Simulation summary

| Crystal | Case | Functional | Remark | Areal density of Hf(film)–Sr(electrode) contacts [per nm²] | d$_{min}$(Hf_film–Sr_electrode) [Å] | Mean interfacial bond length between film Hf and electrode Sr [Å] |
|---|---|---|---|---|---|---|
| shorted PbTiO$_{3}$ FeCAP (P4mm phase, (001) orientation) with SrO-terminated SrRuO$_{3}$(001) on both sides | 17 cation planes thick, ending in TiO2, cubic perovskite SrRuO3 strained to fit the film, abrupt single-domain model, with Hf in place of all the outermost cations at its top interface, polarized away from the top interface, at the interface that the polarization points away from | r2SCAN+rVV10 | not checked against measurements | 26.6 | 3.50 | 3.50 |